Crystal & System & Functional & Remark & Energy to detach one atom as an isolated adatom [eV] \\
\hline
adsorbed Pd cluster of size n = 5 on Cu(111) & most stable configuration found, no reaction with the surface & r2SCAN+rVV10 & this method missed its lab check; a larger cell may hold a lower, longer shape & 0.69 \\